Simulation summary

Q: What does r2SCAN+rVV10 give for a surface Co atom (bonded to 9 Co, and to C of the adsorbate; level with the adsorbate-free surface's top heavy atom; one of 3 alike) beside reacted SiMe3Cl (split into C2H6Si (on Co), CH3 (on Co) and Cl (on Co)) on bare Co(0001) slab (adsorbed at a surface density of 1.19 × 10¹⁴ per cm²) (remark: other products may be lower)?
A: The smallest bonded Co–Co distance is 2.42 Å, the maximum bond distance r_max(Co–Co) is 2.49 Å and the substrate–adsorbate bond distance d(Co–C) is 2.16 Å.